[r2SCAN+rVV10 on rescaled r2SCAN geometries] Ni3Al (Pm-3m), I trapped at a vacancy of Ni (remark: not checked against measurements; run without spin, though r2SCAN would give the crystal moments; the lowest interstitial has a host atom off its site, which may take a high barrier to reach; in the undisturbed crystal it would dissolve less, bind to vacancies much more strongly and perhaps move faster; the small cell strains the interstitial, raising its energy): log10 of the vacancies per host atom needed to trap half of the I (100 °C) = -71.2, log10 of the vacancies per host atom needed to trap half of the I (400 °C) = -39.1, log10 of the vacancies per host atom needed to trap half of the I (800 °C) = -24.2
[PBEsol on rescaled r2SCAN geometries] cubic HfN (Fm-3m, No. 225), iodine trapped by the nitrogen vacancy (remark: not checked against measurements; the lowest interstitial has a host atom off its site, which may take a high barrier to reach; the small cell strains the interstitial, raising its energy; the small cell strains the trapped impurity, raising its energy): log10 of the vacancies per host atom needed to trap half of the I (100 °C) = -82.3, log10 of the vacancies per host atom needed to trap half of the I (400 °C) = -45.1, log10 of the vacancies per host atom needed to trap half of the I (800 °C) = -27.9
[PBEsol on rescaled r2SCAN geometries] tetragonal TiAlN2 (I41/amd, No. 141), iodine trapped by the nitrogen vacancy (remark: not checked against measurements; the small cell strains the interstitial, raising its energy; the small cell strains the trapped impurity, raising its energy): log10 of the vacancies per host atom needed to trap half of the I (100 °C) = -75.1, log10 of the vacancies per host atom needed to trap half of the I (400 °C) = -41.4, log10 of the vacancies per host atom needed to trap half of the I (800 °C) = -25.8
[r2SCAN+rVV10 on rescaled r2SCAN geometries] cubic PtAl2 (Fm-3m, No. 225), iodine trapped by the aluminum vacancy (remark: not checked against measurements; the lowest interstitial has a host atom off its site, which may take a high barrier to reach; in the undisturbed crystal it would dissolve less, bind to vacancies much more strongly and perhaps move faster): log10 of the vacancies per host atom needed to trap half of the I (100 °C) = -21.5, log10 of the vacancies per host atom needed to trap half of the I (400 °C) = -11.6, log10 of the vacancies per host atom needed to trap half of the I (800 °C) = -7.0